- Si: silicon with 2 Pt and 2 H added, structure b1dea2: PBEsol energy from the start 0.10 eV
- HfO2: polar orthorhombic HfO2 with 1 N, 1 Y and 1 H added, and 1 Hf and 1 O removed, in charge state −1, structure fc2a53: PBEsol energy from the start -0.61 eV